Computed values

compound  system  theory  remark  result
glassy Sb-Te-Ge-S (26 at.% Te, 24 at.% Ge and 14 at.% S, balance Sb)  -  r2SCAN+rVV10  a learned potential made the glass  gravimetric density 5.410 g/cm³; Young's modulus E 28.372 GPa; CN_avg 2.910; average nearest-neighbor bond length 2.692 angstrom; formation energy per atom (E_form) 0.010 eV/atom
amorphous La2Si2O7  interstitial H, mean over sites, Fermi level at the valence band's top, against H2 molecules  DFT-r2SCAN  the same calculation in HSE06 failed its lab check; a learned potential made the glass  ΔHf of the defect, charge state +1 -2.41 eV; ΔHf of the defect, charge state 0 1.80 eV; ΔHf of the defect, charge state -1 3.46 eV